Simulation summary

ferroelectric orthorhombic hafnium oxide, native O interstitial, charge +1, spin 1/2, about C1 symmetry, nucleus: O with 1 O at 1.32 Å and 2 Hf at 2.14 to 2.19 Å, part of the defect and with the most spin by r2SCAN on HSE06 geometries (remark: this charge is never the stable one; the electron may be partly the host's own; the sign means little, as η is near 1) -> oxygen-17 quadrupole coupling constant (QCC) -13.3 MHz
monoclinic HfO2(010) between TiN(001) electrodes with 3.7 more O per nm², O atom (bonded to 1 Ti at 1.70 Å and 1 Mg at 1.96 Å with an angle of 127°; bonded to the added Mg; 2.0 Å into the monoclinic HfO2(010) from the electrode's outer plane) at Mg on Hf's site (3.2 Å into the monoclinic HfO2(010) from the electrode's outer plane) in a stack by LAK ΔSCF on r2SCAN geometries (remark: atoms' shifts narrowly missed their lab check; one small model of the interface; the shift's zero is unsure by a few tenths of an eV) -> O 1s CLS vs. the average BE 3–5.5 Å from the metal in defect-free m-HfO2(010) -1.44 eV
a-InZnO (In:Zn = 1:2), Zn atom (neighbours O at 1.91, 1.97 and 2.00 Å; H at 1.64 Å; nearest metal Zn at 2.72 Å; 1.64 Å from the defect) at an O vacancy holding one H (charge 0; as H on metal; the missing O was bonded to 1 In and 3 Zn; nearest metals Zn at 2.0 Å, Zn at 2.2 Å, Zn at 2.3 Å, In at 2.4 Å and Zn at 2.7 Å) by HSE06 on r2SCAN geometries (remark: not checked against measurements; a learned potential made the glass; it may ionize in a larger cell; the isotropic part lacks core polarization; this form is never the stable one in HSE06) -> isotropic ⁶⁷Zn hyperfine coupling constant 12.3 MHz, principal value of A(⁶⁷Zn) with the smallest magnitude 11.2 MHz, intermediate-magnitude principal component of the zinc-67 hyperfine interaction 11.4 MHz, principal ⁶⁷Zn hyperfine coupling constant of largest magnitude 14.3 MHz
gaseous Ni(CO)3(SMe2), name: tricarbonyl(dimethyl sulfide)nickel by PBE0-D3(BJ)//ωB97X-D3(BJ) (remark: not checked against measurements; the double hybrid and the other functionals disagree) -> first vertical ionization energy 7.48 eV, adiabatic ionisation energy 7.04 eV, electron affinity (adiabatic, anion in loosely held pieces) 0.64 eV
amorphous InGaZnO4 generated with a cooling rate of 3 K/ps, O atom (bonded to 1 In and 3 Zn; 3.86 Å from the defect) at interstitial H (charge -1; as H on metal; nearest metals In at 1.9 Å, Zn at 1.9 Å, Zn at 2.5 Å, In at 3.2 Å and In at 3.3 Å) by HSE06 on r2SCAN geometries (remark: such values missed their lab check; a learned potential made the glass; usually not the lowest form at this charge; includes a lasting rearrangement of the glass) -> oxygen-17 quadrupolar coupling C_Q -2.47 MHz
clean Mo(110), reaction iPrOH → C3H7O* + H* (by C-H scission; iPrOH = isopropanol), 1.12 nm² cell by r2SCAN+rVV10 (remark: this method missed its lab check on barriers) -> activation energy from the adsorbed state 0.69 eV, ΔE‡ relative to the separated reactants -0.51 eV
methylated amorphous SiO2 (a model of SiOCH), with 2.8 Si-CH3 and 1.4 OH per nm², Mo(CO)6 adsorbed, 1.45 nm² cell by transition-state theory on HSE06-D3(BJ)//r2SCAN+rVV10 (remark: not checked against measurements; one patch of a glass that a learned potential made; the slab may have a lower form) -> activation energy of non-dissociative desorption at 250 °C (Arrhenius) 0.60 eV, 150 °C rate constant for desorption as the intact molecule, as log10(k/s⁻¹) 9.7, 250 °C rate constant for desorption as the intact molecule, as log10(k/s⁻¹) 11.1, 350 °C rate constant for desorption as the intact molecule, as log10(k/s⁻¹) 12.0, 450 °C rate constant for desorption as the intact molecule, as log10(k/s⁻¹) 12.7
pair of neutral Zn and Mo atoms in vacuum, lowest electronic state found, spin-unrestricted by scalar-relativistic CCSD(T) (remark: unlike r2SCAN's) -> net number of unpaired spins at a separation of 1.5 Å 2
CoSi2 (Fm-3m), fluorite-type structure, under a constant hydrostatic pressure of 4 GPa, in shear on (001) along [110], other stresses relaxed, stress and strain counted from the hydrostatic state by r2SCAN (remark: past the first instability in r2SCAN) -> relative volume change at 14% shear strain 0.4 %
oxidation of the Si-Si bond in the silicon cluster model Si(OH)3-SiH3 by HOCl in aqueous solution, 3 further explicit waters, etchant at 1 mol/L, one-step oxidation by ωB97M-V/SMD//B3LYP-D4 (remark: this method missed its lab check) -> electronic energy of the entrance-channel complex relative to the separated-reactant asymptote -35.9 kJ/mol, electronic energy of the transition state relative to the separated reactants (2 Si-O bonds form, Si-Si breaks, O-Cl breaks and 3 H transfers) 20.8 kJ/mol, electronic energy of the exit-channel complex relative to the separated-reactant asymptote -532.3 kJ/mol
PtAl (P213), free-standing (100) slab, 2.93 nm thick,, 24 atomic layers, both faces Al/Pt-terminated and cut 0.92 Å above the next Al/Pt layer, 300 K, current along the less conductive in-plane <100> axis by RPBE on rescaled r2SCAN geometries (remark: not checked against measurements) -> G_ball/W 6.94 G₀/nm, ballistic electrical conductance divided by cross-section area 0.181 ×10¹⁵ S/m², ballistic conductance per area normalized to the bulk value 0.782, σ/σ_bulk in the constant relaxation time approximation with τ = τ_bulk 0.820
gas-phase ion-pair formation e⁻ + Co(CO)2(NO)(NCMe) → Co(CO)2(NO)⁻ + MeCN⁺ + e⁻, NCMe: acetonitrile by ωB97M-V//ωB97X-D3(BJ) (remark: not checked against measurements; spin-contaminated) -> 0 K thermochemical threshold energy 11.19 eV
W(CO)6 adsorbed on Si-terminated tetragonal WSi2(112) by r2SCAN+rVV10//rev-vdW-DF2 (remark: the same calculation in rev-vdW-DF2 missed its lab check) -> surface binding energy of the adsorbate, Eb (negative if bound) -0.94 eV, ΔE_form (ref. W(s), CH4(g), H2O(g), H2(g)) 12.40 eV
B-Ta2O5 (C2/c), interstitial Cr by r2SCAN with HSE06 band edges (remark: a lower state may be missing; a further charge may be stable; the carriers may be the host's own; a charge may not be stable) -> most positive stable charge state 6 e
amorphous In-Ga-Zn oxide (In:Ga:Zn = 3:2:1), O atom (bonded to 1 In and 2 Ga; to 2 In and 1 Ga without the defect; 1.73 Å from the defect) at interstitial H (charge -1; as a hydroxyl; nearest metals Ga at 2.4 Å, Zn at 2.6 Å, In at 2.7 Å, Ga at 2.8 Å and In at 2.9 Å) by r2SCAN (remark: not checked against measurements; a learned potential made the glass; it may ionize in a larger cell; metals trap two of the electrons, and in HSE06 such forms are almost never as stable as charge +1; without the cell's charged background, about 0.2 eV higher per unit of positive charge; with the core hole its sign may differ) -> initial-state ΔBE(O 1s) vs. the O mean in the defect-free film -0.28 eV, defect-induced initial-state shift in the O 1s binding energy of the same atom 0.06 eV
TiBr(ads) on TiSi(210) (Si-term., b < c < a) by rev-vdW-DF2 -> nearest surface Si distance from adsorbate Ti 2.43 Å, shortest titanium-titanium bond from adsorbate to surface 2.77 Å, nearest surface Ti distance from adsorbate Br 2.73 Å, d(Ti–Br) in the adsorbate 2.50 Å